A neutral vacancy on the magnesium sublattice (V_Mg) (next to 5 Se and 1 Te) in Pb2Mg2Se3Te [P1] (supercell size: 32 atoms) was studied in DFT-HSE06, where its computed widest gap near the Fermi level equals 1.527 eV and its computed gap between filled and empty levels equals 0.000 eV.

A nanosheet of SnInSe3 was studied in DFT-HSE06, where its computed widest gap near the Fermi level equals 1.562 eV and its computed gap between filled and empty levels equals 1.562 eV.

Within HLE16, a calcium substitutional on sodium (Ca_Na) in GaNaSi [P-3m1] (1-in-18 replacement) is found to have a computed widest gap near the Fermi level of 0.827 eV and a computed gap between filled and empty levels of 0.000 eV.

SnGeSi12 [R3m] was studied in r2SCAN0, where its computed widest gap near the Fermi level equals 1.119 eV and its computed gap between filled and empty levels equals 1.119 eV.

AlWO4 [C2/m] was studied in HSEsol, where its computed widest gap near the Fermi level equals 2.323 eV and its computed gap between filled and empty levels equals 2.323 eV.

Within DFT-HSE06, Al2Sc2Y3N7 [C2/m] is found to have a computed widest gap near the Fermi level of 1.074 eV and a computed gap between filled and empty levels of 1.074 eV.

When MgGeP2 (sphalerite, F-43m) is measured, the band gap is 2.0 eV. Within r2SCAN+D3(BJ)-ATM, chalcopyrite magnesium germanium phosphide is found to have a computed widest gap near the Fermi level of 1.701 eV and a computed gap between filled and empty levels of 1.701 eV.

In experiments on GaP (F-43m), the band gap is 2.27 eV (zincblende, 300 K). Within DFT-HSE06, zinc-blende GaP [F-43m] is found to have a computed widest gap near the Fermi level of 2.355 eV and a computed gap between filled and empty levels of 2.355 eV.